DFT results

triclinic V3W3Mo (100) surface in P-1, d_slab = 9.2 Å
functional: MACE-MPA-0 (machine-learned potential)
surface energy: 3.82 J/m²

monoclinic LiPoO2Br (010) surface in P21/m, d_slab = 4.1 Å
functional: BEEF-vdW
remark: doubtful: it includes the strain energy of another functional's geometry
surface energy: 0.34 J/m²

In2Al3As5 in Cm, (010) surface, 4.1 Å film
functional: mBEEF
remark: doubtful: it includes the strain energy of another functional's geometry
surface energy: 0.54 J/m²

MgLa2Al in Fm-3m, (110) surface, 10.8 Å film
functional: r2SCAN+SOC
surface energy: 0.86 J/m²

hexagonal Ti4GeC2Bi (11-20) surface in P-6m2, d_slab = 4.7 Å
functional: HSE06
remark: doubtful: it includes the strain energy of another functional's geometry
surface energy: 1.88 J/m²

rhombohedral Ru5Co (10-10) surface in R32, d_slab = 8.0 Å
functional: PBEsol
surface energy: 3.71 J/m²

BaMgAuGa2 in Imm2, (100) surface, 11.1 Å film
functional: r2SCAN
surface energy: 0.90 J/m²

trigonal MgHgTe2 (11-20) surface in P3m1, d_slab = 6.9 Å
functional: PET-MAD-S 1.6 (machine-learned potential)
surface energy: 0.28 J/m²

monoclinic Pd6Au5Ag (001) surface in P2/m, d_slab = 20.6 Å
functional: r2SCAN+SOC
remark: doubtful: it includes the strain energy of another functional's geometry
surface energy: 1.23 J/m²

hexagonal CaPt2 (10-10) surface in P63/mmc, d_slab = 9.3 Å
functional: r2SCAN
surface energy: 1.39 J/m²

BiF3 in P-3c1, (0001) surface, 10.7 Å film
functional: r2SCAN
surface energy: 0.37 J/m²

CdGeN2 in I-42d, (110) surface, 3.5 Å film
functional: PET-OMat-S (machine-learned potential)
surface energy: 1.18 J/m²